Simulation summary

Within r2SCAN0, α-K2Hg3Sn2S8 (on the r2SCAN+rVV10 structure) is found to have a calculated lowest direct bandgap of 3.79 eV.